* Ag₂GeSiSr in I4mm, Al incorporated on the Si sublattice (AlSi), site fraction 1/5: optB88-vdW mean density of states in a window of roughly ±0.4 eV centred on EF 0.339 states/eV per atom
* ordered ScPt₅Si₀.₅Ge₀.₅ in I4/mmm: DFT (PBEsol) mean density of states in a window of roughly ±0.4 eV centred on EF 0.382 states/eV per atom, arithmetic mean of the Voigt and Reuss shear moduli 94.09 GPa, VRH-averaged elastic modulus E 247.6 GPa, highest phonon frequency at q = 0 for the cell used in the calculation 358.2 cm-1, ScPt₅Si–ScPt₅Ge mixing energy (P4/mmm endmembers as reference) 3.730 meV per atom, Voigt-Reuss-Hill Poisson ratio ν_VRH 0.316
* CoGe₂La₂ in C2/m, Y incorporated on the La sublattice (YLa) (11-fold site), site fraction 1/12: r2SCAN+SOC mean density of states in a window of roughly ±0.4 eV centred on EF 0.736 states/eV per atom
* BaPd₈Pt₄ in C2/m, neutral Ar interstitial (Arᵢ), cell size N_atoms = 26: rMS-RPBEl mean density of states in a window of roughly ±0.4 eV centred on EF 1.107 states/eV per atom
* HfTi4N5 in I4/mmm: r2SCAN meta-GGA mean density of states in a window of roughly ±0.4 eV centred on EF 0.411 states/eV per atom
* Al₇GeMg₄ in C2, long dopant–dopant distance: TPSS mean density of states in a window of roughly ±0.4 eV centred on EF 0.425 states/eV per atom
* CuMg₃O₄ in Pm3̄m: r2SCAN meta-GGA mean density of states in a window of roughly ±0.4 eV centred on EF 0.167 states/eV per atom, MgO–CuO mixing energy (Fm3̄m endmembers as reference) -20.20 meV per atom
* ordered PtS₀.₇₅Te₁.₂₅ in P3m1, neutral S vacancy (VS) (site 1 of 3), cell size N_atoms = 36: r2SCAN+D3(BJ) mean density of states in a window of roughly ±0.4 eV centred on EF 0.366 states/eV per atom
* ordered In₀.₅Ga₁.₅SbBi in C2: r2SCAN meta-GGA mean density of states in a window of roughly ±0.4 eV centred on EF 0.049 states/eV per atom, In₂SbBi–Ga₂SbBi mixing energy (I4̄2d endmembers as reference) 8.277 meV per atom
* Nb₃PdTi₄ in Pmmm, neutral Nb vacancy (VNb) (14-fold site), cell size N_atoms = 32: r2SCAN meta-GGA mean density of states in a window of roughly ±0.4 eV centred on EF 1.347 states/eV per atom
* As₃Sc₈Se₄ in C2/m, Ga incorporated on the As sublattice (GaAs) (site 2 of 2), site fraction 1/6: r2SCAN+SOC mean density of states in a window of roughly ±0.4 eV centred on EF 0.451 states/eV per atom
* C₄Hf₃NZr₂ in R3̄m, S incorporated on the N sublattice (SN), site fraction 1/4: r2SCAN+rVV10 mean density of states in a window of roughly ±0.4 eV centred on EF 0.187 states/eV per atom
* AsGa₂In₂N₃ in R3m, Mg incorporated on the In sublattice (MgIn) (4-fold site), site fraction 1/8: DFT (PBEsol) mean density of states in a window of roughly ±0.4 eV centred on EF 0.070 states/eV per atom
* FeHf₅Sb₂ in C2/c, Zn incorporated on the Fe sublattice (ZnFe), site fraction 1/4: DFT-LDA mean density of states in a window of roughly ±0.4 eV centred on EF 0.935 states/eV per atom
* B₂Co₂Hf in I4/mmm, P incorporated on the B sublattice (PB), site fraction 1/10: r2SCAN meta-GGA mean density of states in a window of roughly ±0.4 eV centred on EF 0.388 states/eV per atom
* Al₃Mg₃Zn in P6₃/m, Sn incorporated on the Al sublattice (SnAl), site fraction 1/12: r2SCAN+SOC mean density of states in a window of roughly ±0.4 eV centred on EF 0.369 states/eV per atom
* Ti2BrI5 in Amm2: rVV10 mean density of states in a window of roughly ±0.4 eV centred on EF 0.801 states/eV per atom, max. atomic spin moment ms 0.010 Bohr magnetons
* ordered TiTa₀.₅Nb₀.₅C₂ in I4/mmm, Si incorporated on the C sublattice (SiC) (next to 2 Nb, 2 Ta and 2 Ti), site fraction 1/16: HSE06 hybrid DFT mean density of states in a window of roughly ±0.4 eV centred on EF 0.245 states/eV per atom
* Pd₉Sc₂Te in P4/mmm: rVV10 mean density of states in a window of roughly ±0.4 eV centred on EF 0.716 states/eV per atom
* L12 Ni₃Sn, Ir incorporated on the Ni sublattice (IrNi), site fraction 1/24: r2SCAN meta-GGA mean density of states in a window of roughly ±0.4 eV centred on EF 0.803 states/eV per atom
* Co₈Ti in I4/mmm: r2SCAN meta-GGA (remark: doubtful) mean density of states in a window of roughly ±0.4 eV centred on EF 0.779 states/eV per atom, degree of spin polarisation around EF -64.39 %, max. atomic spin moment ms 1.784 Bohr magnetons
* NbSe₆Zr₂, I incorporated on the Se sublattice (ISe) (next to 1 Nb and 2 Zr) in a sheet, site fraction 1/18: HSEsol (remark: doubtful: the cells may differ in a second way, such as a distortion that only some of them made, so their differences needn't come from the stated change) mean density of states in a window of roughly ±0.4 eV centred on EF 0.324 states/eV per atom
* AlCMoNb in P6₃mc, neutral Al on the Nb site (AlNb), cell size N_atoms = 32: r2SCAN meta-GGA mean density of states in a window of roughly ±0.4 eV centred on EF 0.410 states/eV per atom
* Fe₇Pt in Im3̄m, neutral Fe vacancy (VFe) (next to 8 Fe), cell size N_atoms = 32: r2SCAN+rVV10 mean density of states in a window of roughly ±0.4 eV centred on EF 0.512 states/eV per atom, degree of spin polarisation around EF -50.05 %, total magnetic moment per cell 77.81 Bohr magnetons, max. atomic spin moment ms 3.078 Bohr magnetons